Simulation summary

| Crystal | Space group | Functional | Electron effective mass [electron masses] |
|---|---|---|---|
| ordered AlTa0.5Nb0.5O4 | Immm | DFT (PBE) | 0.89 |